Computed values

* volume diffusion of hydrogen in copper: RPBE (remark: the same calculation in r2SCAN missed its lab check) ΔEm, H interstitial 0.31 eV